DFT results

compound, space group, functional, lattice parameter a [angstrom], unit cell dimension b [angstrom], c [angstrom]
SrAlNbO5, C2/c, DFT (r2SCAN), 6.872, 9.131, 7.438